Computed values

## C₁₀H₈P₃O₆V (No. 5)
r2SCAN+D3(BJ) results
volume: 11.6 Å³ per atom

## CaAu₂SiS₄ (No. 23)
DFT-PBEsol results
remark: doubtful: it relaxed to a cell whose proportions differ from the given one's by over 8%
volume: 22.2 Å³ per atom